First-principles data

crystal	case	method	remark	forward activation barrier from the adsorbed reactant [eV]
reaction Ru(PhEt)(chd)* → Ru(cyclo[C(CH2CH2)CHCHCHCHCH])(chd)* + H* on Ru(10-15) precovered with 5.9 O per nm²	1.69 nm² cell, PhEt: ethylbenzene, chd: 1,3-cyclohexadiene	r²SCAN+rVV10//rev-vdW-DF2	the same calculation in rev-vdW-DF2 missed its lab check on clean surfaces' barriers; a bond is so stretched that an adsorbate may be little more than its pieces; the layer rearranges into a higher form than its reference, and a lower one may exist; the search may have missed a lower arrangement of the layer	0.64